First-principles data

Within r2SCAN+rVV10, tetragonal CaGeN2 (101)/hexagonal beryllium oxide (10-10) is found to have a W_sep of 1.53 J m⁻², a shortest interatomic distance across the interface of 1.60 angstrom and a potential step due to the interface dipole of -1.22 eV. Within r2SCAN, largely disordered CdTc on top of hafnium silicate, with 2 interfacial O atoms per nm² (remark: a learned potential made the glass) is found to have a metal work function after separation from the dielectric of 4.221 eV and an unrelaxed W_sep of 1.313 J m⁻². Within r2SCAN, largely disordered zirconium trialuminide on top of hafnium oxide (remark: a learned potential made the glass; this method failed its lab check) is found to have an effective work function (EWF) of 3.587 eV. cubic aluminum (111)/hexagonal zinc sulfide (0001)A [4H polytype] was studied in r2SCAN+rVV10, where its shortest interatomic distance across the interface equals 2.28 angstrom and its potential step due to the interface dipole equals -0.81 eV. a rhombohedral sodium nitrate (10-11)/orthorhombic BiGaO3 (001) heterostructure was studied in r2SCAN+rVV10 with HSE06 band edges, where its VBO (NaNO3 relative to BiGaO3) equals -1.68 eV and its CBO (NaNO3 relative to BiGaO3) equals 0.51 eV. Within r2SCAN+rVV10 with HSE06 band edges, a film of tetragonal trinickel phosphide (110) on cubic TaRuSb (110) (remark: this method failed a lab check: a barrier's change between two metals on one substrate) is found to have a ΦBn of 0.53 eV and a ΦBp of 0.72 eV. Within r2SCAN+rVV10, the interface between cerium (111) and carbon (111) (diamond structure) is found to have an interlayer distance at the interface of 2.16 angstrom. Within r2SCAN, the Rh2Si/InGaP2 (110) contact is found to have an interface energy per unit area of 0.53 J m⁻². β-Ga1.75In0.25O3/β-AlGa0.75In0.25O3, strained to β-Ga2O3 (001) was studied in a dielectric-dependent hybrid+SOC, where its CBO (β-AlGa0.75In0.25O3 relative to β-Ga1.75In0.25O3) equals 0.701 eV, its calculated energy gap of β-Ga1.75In0.25O3 equals 4.863 eV and its calculated energy gap of β-AlGa0.75In0.25O3 equals 5.706 eV. Ca5Si3 on Si(001), with segregated Sc was studied in r2SCAN, where its interface energy per unit area equals 0.06 J m⁻². antimonene on ZnPS3 was studied in HSE06 with r2SCAN's spin-orbit shift, where its calculated energy gap of ZnPS3 equals 3.430 eV and its calculated energy gap of antimonene equals 1.466 eV. Within r2SCAN+rVV10, cubic FeCo (110)/rhombohedral RbErS2 (10-14) is found to have a shortest interatomic distance across the interface of 2.39 angstrom and a potential step due to the interface dipole of 2.34 eV. cubic cobalt disilicide (110)/cubic indium arsenide (110) was studied in r2SCAN+rVV10 (remark: this method failed a lab check: work of separation), where its W_sep equals 1.34 J m⁻². Zn0.5625Cd0.4375S0.375Se0.625/Hg0.4375Zn0.5625S0.3125Se0.625Te0.0625, strained to InP (110) was studied in HSE06+SOC, where its CBO (Hg0.4375Zn0.5625S0.3125Se0.625Te0.0625 relative to Zn0.5625Cd0.4375S0.375Se0.625) equals -0.487 eV, its VBO (Zn0.5625Cd0.4375S0.375Se0.625 relative to Hg0.4375Zn0.5625S0.3125Se0.625Te0.0625) equals -0.391 eV, its calculated energy gap of Zn0.5625Cd0.4375S0.375Se0.625 equals 1.833 eV and its calculated energy gap of Hg0.4375Zn0.5625S0.3125Se0.625Te0.0625 equals 0.955 eV. Within r2SCAN, the yttrium dicarbide/germanium (111) contact is found to have an interface energy per unit area of -0.11 J m⁻². Within r2SCAN+rVV10 with HSE06 band edges, an orthorhombic rhodium(III) sulfide (100)/tetragonal zinc aluminum telluride (100) heterostructure is found to have a VBO (Rh2S3 relative to ZnAl2Te4) of 1.22 eV and a CBO (Rh2S3 relative to ZnAl2Te4) of 0.17 eV. Within r2SCAN+rVV10, rhombohedral aluminum fluoride (11-20)/tungsten diselenide monolayer (remark: this method missed its lab check) is found to have a bulk static εr of the film material along the surface normal of 4.74 and an ion-clamped dielectric constant of the film's bulk crystal perpendicular to the film plane of 1.98. Within a dielectric-dependent hybrid+SOC, barium titanate/NaNb0.25Ta0.75O3, strained to GdScO3 (001) is found to have a VBO (BaTiO3 relative to NaNb0.25Ta0.75O3) of 0.416 eV, a calculated energy gap of BaTiO3 of 3.199 eV and a calculated energy gap of NaNb0.25Ta0.75O3 of 3.773 eV. the Sc5Si3/silicon (110) contact, with Se segregation was studied in r2SCAN with HSE06 band edges (remark: this method failed its lab check), where its ΦBn equals 0.24 eV and its ΦBp equals 0.88 eV. the Pt3Pb/SiGe (001) contact was studied in r2SCAN, where its interface energy per unit area equals -1.83 J m⁻². Within r2SCAN with HSE06 band edges, crystalline RhRu on top of alumina, with 4.5 interfacial O atoms per nm² (remark: a learned potential made the glass; doubtful) is found to have a ΦBp of 2.907 eV. Within r2SCAN+rVV10 with HSE06 band edges, a film of cubic YRh2 (111) on indium monoselenide (0001) [P-6m2] (remark: this method failed a lab check: a barrier's change between two metals on one substrate) is found to have a ΦBn of 0.55 eV and a ΦBp of 0.55 eV. Within r2SCAN+rVV10 with HSE06 band edges, monolayer GaS on TiS2 (remark: this method failed a lab check: a barrier's change between two contacts, against spectra) is found to have a ΦBn of 2.275 eV and a ΦBp of 0.999 eV. Within r2SCAN+rVV10 with HSE06 band edges, the interface between platinum (111) and lead tungstate (101) (scheelite type) is found to have a ΦBn of 2.65 eV. Ge-doped CoSi2/Si(001) interface, 7-fold model (Ge on Si site) (sheet concentration of 1.69×10¹⁴ atoms/cm²) was studied in HSE06 (remark: the contact is strongly strained; an idealized interface; the same calculation in r2SCAN failed its lab check), where its relative energy when substituting for Si in the bulk-like region of Si (main interface site = 0) equals 0.03 eV, its ΔE (substituting for Si in Si atomic layer 3, relative to the main interface site) equals 0.00 eV and its ΔE (substituting for Si in bulk CoSi2, relative to the main interface site) equals 0.62 eV. Within r2SCAN+rVV10 with HSE06 band edges, a tetragonal thorium oxytelluride (001)/cubic lutetium oxide (110) heterostructure is found to have a VBO (ThOTe relative to Lu2O3) of 0.96 eV and a CBO (ThOTe relative to Lu2O3) of -4.21 eV. Within r2SCAN+rVV10 with HSE06 band edges, a film of tetragonal HfSiS (001) on monoclinic gadolinium tantalate (11-1) (remark: this method failed a lab check: a barrier's change between two metals on one substrate; 4f levels left out) is found to have a ΦBn of 2.05 eV and a ΦBp of 3.55 eV. Within r2SCAN+rVV10 with HSE06 band edges, a cubic magnesium scandium sulfide (110)/trigonal CaMg2Sb2 (10-11) heterostructure is found to have a VBO (MgSc2S4 relative to CaMg2Sb2) of -2.37 eV and a CBO (MgSc2S4 relative to CaMg2Sb2) of -0.93 eV. Within r2SCAN, crystalline Ti3Os on top of hafnium oxide, with 7 interfacial O atoms per nm² (remark: a learned potential made the glass) is found to have a metal work function after separation from the dielectric of 4.723 eV and an unrelaxed W_sep of 3.959 J m⁻². a tetragonal copper gallium sulfide (110)/cubic beryllium selenide (110) heterostructure was studied in r2SCAN+rVV10 with HSE06 band edges (remark: this method missed its lab check), where its CBO (CuGaS2 relative to BeSe) equals -0.75 eV. Within r2SCAN+rVV10 with HSE06 band edges, a cubic gallium arsenide (110)/rhombohedral silver indium oxide (01-12) heterostructure is found to have a VBO (GaAs relative to AgInO2) of 1.60 eV and a CBO (GaAs relative to AgInO2) of 1.29 eV. Within dielectric-dependent PBE0, BYO3 on top of gallium nitride (remark: a learned potential made the glass) is found to have a calculated energy gap of the insulator of 7.197 eV.